{"formula": "gas-phase dissociative electron attachment e⁻ + La(SiMe3)Cl2 → La(SiMe3)Cl + Cl⁻", "xc": "PBE0-D3(BJ)//ωB97X-D3(BJ)", "remark": "not checked against measurements", "thermochemical threshold energy at 0 K [eV]": 1.87}
{"formula": "the gas-phase dissociative electron attachment e⁻ + NbCl5(OMe2) → NbCl5⁻ + Me2O", "xc": "ωB97M-V//ωB97X-D3(BJ)", "remark": "not checked against measurements", "thermochemical threshold energy at 0 K [eV]": -2.62}
{"formula": "gas-phase dissociative ionization e⁻ + P(NEt2)2(OH) → P(NEt2)2 + OH⁺ + 2 e⁻", "xc": "ωB97M-V//ωB97X-D3(BJ)", "remark": "not checked against measurements", "thermochemical threshold energy at 0 K [eV]": 17.14}
{"formula": "gas-phase dissociative electron attachment e⁻ + Sb(SiMe3)Cl2 → Sb(SiMe3)Cl + Cl⁻", "xc": "ωB97M-V//ωB97X-D3(BJ)", "remark": "not checked against measurements", "thermochemical threshold energy at 0 K [eV]": -0.24}
{"formula": "gas-phase dissociative electron attachment e⁻ + Sn(dmae)2 → Sn(dmae)⁻ (rearranged) + dmae", "case": "dmae: 2-dimethylaminoethoxo", "xc": "PBE0-D3(BJ)//ωB97X-D3(BJ)", "remark": "not checked against measurements", "thermochemical threshold energy at 0 K [eV]": 3.39}
{"formula": "ion-pair production in the gas phase (e + BCl₂(NiPr₂) → BCl(NiPr₂)⁺ + Cl⁻ + e)", "xc": "PBE0-D3(BJ)//ωB97X-D3(BJ)", "remark": "not checked against measurements", "thermochemical threshold energy at 0 K [eV]": 7.40}
{"formula": "gas-phase ion-pair formation e⁻ + ScCl2(NHtBu) → ScCl(NHtBu)⁺ + Cl⁻ + e⁻", "xc": "B2GP-PLYP-D3(BJ)//ωB97X-D3(BJ)", "remark": "not checked against measurements", "thermochemical threshold energy at 0 K [eV]": 7.60}
{"formula": "gas-phase ion-pair channel Hf(isopropyl)Cl₃ + e⁻ → HfCl₃⁻ + isopropyl cation + e⁻", "xc": "CCSD(T)//ωB97X-D3(BJ)", "remark": "not checked against measurements", "thermochemical threshold energy at 0 K [eV]": 9.01}
{"formula": "the gas-phase dissociative ionization e⁻ + TaEtCl4 → TaEtCl3⁺ (rearranged) + Cl + 2 e⁻", "xc": "CCSD(T)//ωB97X-D3(BJ)", "remark": "not checked against measurements", "thermochemical threshold energy at 0 K [eV]": 10.54}
{"formula": "gas-phase dissociative ionization e⁻ + Cu(NEt2) → Cu + NEt2⁺ (rearranged) + 2 e⁻", "xc": "CCSD(T)//ωB97X-D3(BJ)", "remark": "not checked against measurements", "thermochemical threshold energy at 0 K [eV]": 7.36}
{"formula": "the gas-phase dissociative ionization e⁻ + S(NHMe)(NEtMe) → S(NHMe) + NEtMe⁺ (rearranged) + 2 e⁻", "xc": "ωB97M-V//ωB97X-D3(BJ)", "remark": "not checked against measurements", "thermochemical threshold energy at 0 K [eV]": 7.30}
{"formula": "gas-phase dissociative electron attachment e⁻ + ScCl2(NMe2) → ScCl(NMe2) + Cl⁻", "xc": "r2SCAN-D4//ωB97X-D3(BJ)", "remark": "not checked against measurements", "thermochemical threshold energy at 0 K [eV]": 1.85}
{"formula": "the gas-phase dissociative ionization e⁻ + Hf(OMe)4(PMe3) → Hf(OMe)4 + PMe3⁺ + 2 e⁻", "xc": "ωB97M-V//ωB97X-D3(BJ)", "remark": "not checked against measurements", "thermochemical threshold energy at 0 K [eV]": 8.28}
{"formula": "gas-phase ion-pair formation e⁻ + BMe2(hfac) → BMe2⁺ + hfac⁻ + e⁻", "case": "hfac: hexafluoroacetylacetonato", "xc": "B2GP-PLYP-D3(BJ)//ωB97X-D3(BJ)", "remark": "not checked against measurements", "thermochemical threshold energy at 0 K [eV]": 7.54}
{"formula": "gas-phase dissociative electron attachment e⁻ + SbCl3(NMe3) → SbCl2(NMe3) + Cl⁻", "xc": "PBE0-D3(BJ)//ωB97X-D3(BJ)", "remark": "not checked against measurements", "thermochemical threshold energy at 0 K [eV]": -0.04}
{"formula": "gas-phase dissociative electron attachment e⁻ + YCp2H → YCpH⁻ + Cp", "xc": "B2GP-PLYP-D3(BJ)//ωB97X-D3(BJ)", "remark": "not checked against measurements", "thermochemical threshold energy at 0 K [eV]": 4.12}
{"formula": "the gas-phase dissociative electron attachment e⁻ + TeH(hmds) → TeH + hmds⁻", "case": "hmds: bis(trimethylsilyl)amido", "xc": "ωB97M-V//ωB97X-D3(BJ)", "remark": "not checked against measurements", "thermochemical threshold energy at 0 K [eV]": -0.33}
{"formula": "gas-phase dissociative electron attachment e⁻ + ScCl3(NCMe) → ScCl2(NCMe)⁻ (rearranged) + Cl", "case": "NCMe: acetonitrile", "xc": "CCSD(T)//ωB97X-D3(BJ)", "remark": "not checked against measurements", "thermochemical threshold energy at 0 K [eV]": 1.55}
{"formula": "gas-phase dissociative ionization e⁻ + Co(CO)(NO)(CNMe) → Co(CO)(NO)⁺ + CNMe + 2 e⁻", "case": "CNMe: methyl isocyanide", "xc": "CCSD(T)//ωB97X-D3(BJ)", "remark": "not checked against measurements; some of this molecule's thresholds have a large triples correction", "thermochemical threshold energy at 0 K [eV]": 9.32}
{"formula": "gas-phase ion-pair formation e⁻ + Ru(CO)(tBu-dad) → Ru(tBu-dad)⁻ + CO⁺ + e⁻", "case": "tBu-dad: 1,4-di-tert-butyl-1,4-diazabutadiene", "xc": "ωB97M-V//ωB97X-D3(BJ)", "remark": "not checked against measurements; a ground state's spin is unsure", "thermochemical threshold energy at 0 K [eV]": 15.72}
{"formula": "the gas-phase ion-pair formation e⁻ + ZrF2(NMe2)2 → ZrF2(NMe2)⁻ + NMe2⁺ (rearranged) + e⁻", "xc": "PBE0-D3(BJ)//ωB97X-D3(BJ)", "remark": "not checked against measurements", "thermochemical threshold energy at 0 K [eV]": 9.03}
{"formula": "the gas-phase dissociative ionization e⁻ + V(NCO)4 → V(NCO)3 + NCO⁺ + 2 e⁻", "xc": "PBE0-D3(BJ)//ωB97X-D3(BJ)", "remark": "not checked against measurements; a structure keeps a stray imaginary mode", "thermochemical threshold energy at 0 K [eV]": 15.01}
{"formula": "gas-phase dissociative ionization e⁻ + GaMe3(py) → GaMe2(py) + CH3⁺ + 2 e⁻", "case": "py: pyridine", "xc": "r2SCAN-D4//ωB97X-D3(BJ)", "remark": "not checked against measurements", "thermochemical threshold energy at 0 K [eV]": 12.88}
{"formula": "gas-phase ion-pair formation e⁻ + AlMe2(CH2SiMe3) → AlMe2⁺ + CH2SiMe3⁻ + e⁻", "xc": "CCSD(T)//ωB97X-D3(BJ)", "remark": "not checked against measurements", "thermochemical threshold energy at 0 K [eV]": 8.88}
{"formula": "gas-phase dissociative ionization Mn(OH)(acac) + e⁻ → Mn(OH) + acac⁺ (rearranged) + 2 e⁻", "case": "acac: acetylacetonato", "xc": "r2SCAN-D4//ωB97X-D3(BJ)", "remark": "not checked against measurements", "thermochemical threshold energy at 0 K [eV]": 12.74}
{"formula": "gas-phase dissociative ionization e⁻ + HfCl3(OEt) → HfCl3⁺ + OEt + 2 e⁻", "xc": "CCSD(T)//ωB97X-D3(BJ)", "remark": "not checked against measurements; a structure keeps a stray imaginary mode", "thermochemical threshold energy at 0 K [eV]": 13.27}
{"formula": "gas-phase dissociative electron attachment e⁻ + Nb(SiMe3)F4 → Nb(SiMe3)F3 + F⁻", "xc": "PBE0-D3(BJ)//ωB97X-D3(BJ)", "remark": "not checked against measurements", "thermochemical threshold energy at 0 K [eV]": 2.02}
{"formula": "the gas-phase dissociative electron attachment e⁻ + GaH2(hmds) → GaH2 + hmds⁻", "case": "hmds: bis(trimethylsilyl)amido", "xc": "B2GP-PLYP-D3(BJ)//ωB97X-D3(BJ)", "remark": "not checked against measurements", "thermochemical threshold energy at 0 K [eV]": 1.66}
{"formula": "gas-phase dissociative electron attachment e⁻ + NbF4(NHMe) → NbF4 + NHMe⁻", "xc": "CCSD(T)//ωB97X-D3(BJ)", "remark": "not checked against measurements", "thermochemical threshold energy at 0 K [eV]": 2.99}
{"formula": "gas-phase dissociative electron attachment e⁻ + Se(NH2)(NEt2) → Se(NH2) + NEt2⁻", "xc": "B2GP-PLYP-D3(BJ)//ωB97X-D3(BJ)", "remark": "not checked against measurements", "thermochemical threshold energy at 0 K [eV]": 1.25}
{"formula": "gas-phase dissociative electron attachment e⁻ + Hf(OMe)4(PMe3) → Hf(OMe)3(PMe3)⁻ (as loosely held pieces) + OCH3", "xc": "PBE0-D3(BJ)//ωB97X-D3(BJ)", "remark": "not checked against measurements", "thermochemical threshold energy at 0 K [eV]": 4.82}
{"formula": "gas-phase dissociative electron attachment e⁻ + TeMe(NiPr2) → TeMe⁻ + NiPr2", "xc": "CCSD(T)//ωB97X-D3(BJ)", "remark": "not checked against measurements", "thermochemical threshold energy at 0 K [eV]": 0.06}